formula & space group & method & remark & result \\
\hline
SrAgIn & P-62m & GGA-PBEsol & without LO-TO splitting & highest phonon wavenumber at q = 0 (without LO–TO splitting) 139 cm^-1 \\
CoW5 & Cmmm, #65 & r²SCAN & - & density of states within about 0.2 eV of the Fermi energy 0.522 states/eV per atom; degree of spin polarisation around E_F 6.95 %; largest local spin magnetic moment μ_spin 1.778 μ_B \\